formula & system & theory & remark & (-1/-2) charge transition level above the a-In2O3 VBM [eV] \\
\hline
O vacancy with 2 neighboring O replaced by 2 N, near the a-HfO2/a-In2O3 interface & 0.6 Å from interface 1 on the amorphous In2O3 side & TASK & one site in one model; one charge is only metastable; the glass itself may hold the carrier; the same calculation in HSE06 missed its lab check & 2.18 \\